compound & symmetry & method & one-shot GW bandgap before subtracting the exciton binding energy [eV] \\
\hline
Y$_2$Si$_3$O$_3$N$_4$ & P$\bar{4}$2$_1$m & G0W0 from r2SCAN, before the exciton & 4.83 \\
MgIn2O4 & Imma & G0W0 from r2SCAN, before the exciton & 3.52 \\